Task: estimate the r²SCAN+rVV10 result for atomic Cl adsorbed on GaN(0001), with NH2 on three in four of the top Ga atoms and NH3 on the rest (coverage 0.95 per nm²) (remark: the slab has an unscreened polarization field).
Answer: shortest Cl-N bond length between adsorbate and surface 2.48 Å and smallest H-acceptor separation among surface-donated N-H···Cl hydrogen bonds 2.17 Å